AgLiO$_{4}$Sr$_{2}$ [P4/mmm] by LDA → elastic stiffness constant C$_{33}$ 180.3 GPa, elastic stiffness constant C$_{44}$ 45.61 GPa, Poisson's ratio (Hill) 0.272, polycrystalline longitudinal sound velocity 5.726 km s⁻¹, polycrystalline transverse sound velocity 3.206 km s⁻¹, Θ$_{D}$ (elastic) 449.9 K
AlCuMg$_{2}$S$_{4}$ [I$\bar{4}$2m] by r²SCAN → elastic stiffness constant C$_{33}$ 97.99 GPa, elastic stiffness constant C$_{44}$ 35.42 GPa, Poisson's ratio (Hill) 0.334, polycrystalline longitudinal sound velocity 6.280 km s⁻¹, polycrystalline transverse sound velocity 3.136 km s⁻¹, Θ$_{D}$ (elastic) 383.4 K
HfIn$_{5}$Rh [P4/mmm] by GGA-PBEsol → elastic stiffness constant C$_{33}$ 148.8 GPa, elastic stiffness constant C$_{44}$ 35.48 GPa, Poisson's ratio (Hill) 0.329, polycrystalline longitudinal sound velocity 3.870 km s⁻¹, polycrystalline transverse sound velocity 1.953 km s⁻¹, Θ$_{D}$ (elastic) 235.8 K
AsKMgO$_{4}$ [I$\bar{4}$] by GGA-PBEsol → elastic stiffness constant C$_{33}$ 49.77 GPa, elastic stiffness constant C$_{44}$ 10.10 GPa, Poisson's ratio (Hill) 0.353, polycrystalline longitudinal sound velocity 4.721 km s⁻¹, polycrystalline transverse sound velocity 2.249 km s⁻¹, Θ$_{D}$ (elastic) 289.4 K
Ca$_{2}$MgNZn [P4/mmm] by r²SCAN → elastic stiffness constant C$_{33}$ 117.8 GPa, elastic stiffness constant C$_{44}$ 44.21 GPa, Poisson's ratio (Hill) 0.221, polycrystalline longitudinal sound velocity 6.052 km s⁻¹, polycrystalline transverse sound velocity 3.621 km s⁻¹, Θ$_{D}$ (elastic) 436.6 K
NNbTi [P4/nmm], fixed NbCrN cell by HSE (remark: doubtful) → elastic stiffness constant C$_{33}$ -285.3 GPa
COSe [R3m] by r2SCAN+D3(BJ) → elastic stiffness constant C$_{33}$ 32.46 GPa, elastic stiffness constant C$_{44}$ 2.75 GPa, Poisson's ratio (Hill) 0.244
Ti2FeIr2PdTl2 [P-4m2] by GGA-PBEsol → elastic stiffness constant C$_{33}$ 265.1 GPa, elastic stiffness constant C$_{44}$ 90.32 GPa, Poisson's ratio (Hill) 0.339, polycrystalline longitudinal sound velocity 4.534 km s⁻¹, polycrystalline transverse sound velocity 2.239 km s⁻¹, Θ$_{D}$ (elastic) 300.2 K
B$_{2}$Cu$_{3}$Y [P6/mmm] by GGA-PBEsol → elastic stiffness constant C$_{33}$ 206.9 GPa, elastic stiffness constant C$_{44}$ 107.2 GPa, Poisson's ratio (Hill) 0.296, polycrystalline longitudinal sound velocity 6.129 km s⁻¹, polycrystalline transverse sound velocity 3.299 km s⁻¹, Θ$_{D}$ (elastic) 482.9 K
Ba3PtPd8 [R-3m], on the lattice of Ca3PtPd8 by GGA-PBEsol → elastic stiffness constant C$_{33}$ 256.2 GPa, elastic stiffness constant C$_{44}$ 52.58 GPa, Poisson's ratio (Hill) 0.361, polycrystalline longitudinal sound velocity 4.619 km s⁻¹, polycrystalline transverse sound velocity 2.156 km s⁻¹, Θ$_{D}$ (elastic) 276.5 K
AlCdPd$_{2}$Sr [I$\bar{4}$m2], fixed SrPd$_{2}$GaAl cell by r²SCAN → elastic stiffness constant C$_{33}$ 148.2 GPa, elastic stiffness constant C$_{44}$ 27.84 GPa, Poisson's ratio (Hill) 0.400, polycrystalline longitudinal sound velocity 4.271 km s⁻¹, polycrystalline transverse sound velocity 1.742 km s⁻¹, Θ$_{D}$ (elastic) 215.7 K
MoNi$_{8}$V [P4/m] by r²SCAN → elastic stiffness constant C$_{33}$ 319.0 GPa, elastic stiffness constant C$_{44}$ 142.3 GPa, Poisson's ratio (Hill) 0.325, polycrystalline longitudinal sound velocity 6.326 km s⁻¹, polycrystalline transverse sound velocity 3.219 km s⁻¹, Θ$_{D}$ (elastic) 482.0 K
CdMg$_{4}$Pd$_{3}$ [R$\bar{3}$m], fixed Mg$_{4}$Pd$_{3}$Zn cell by r²SCAN → elastic stiffness constant C$_{33}$ 191.6 GPa, elastic stiffness constant C$_{44}$ 32.85 GPa, Poisson's ratio (Hill) 0.347, polycrystalline longitudinal sound velocity 4.776 km s⁻¹, polycrystalline transverse sound velocity 2.309 km s⁻¹, Θ$_{D}$ (elastic) 306.4 K
Ir$_{2}$MnSn$_{4}$ [R$\bar{3}$m], fixed MnIr$_{2}$Al$_{4}$ cell by GGA-PBEsol → elastic stiffness constant C$_{33}$ 553.2 GPa, elastic stiffness constant C$_{44}$ 85.77 GPa, Poisson's ratio (Hill) 0.397, polycrystalline longitudinal sound velocity 5.962 km s⁻¹, polycrystalline transverse sound velocity 2.469 km s⁻¹, Θ$_{D}$ (elastic) 339.7 K
MoNbSe$_{6}$W [P3m1], fixed NbWMoS$_{6}$ cell by rVV10 → elastic stiffness constant C$_{33}$ 150.3 GPa, elastic stiffness constant C$_{44}$ 42.00 GPa, Poisson's ratio (Hill) 0.278
O$_{2}$SSbZr$_{4}$ [P$\bar{6}$m2] by GGA-PBEsol → elastic stiffness constant C$_{33}$ 269.5 GPa, elastic stiffness constant C$_{44}$ 87.36 GPa, Poisson's ratio (Hill) 0.326, polycrystalline longitudinal sound velocity 5.748 km s⁻¹, polycrystalline transverse sound velocity 2.923 km s⁻¹, Θ$_{D}$ (elastic) 389.4 K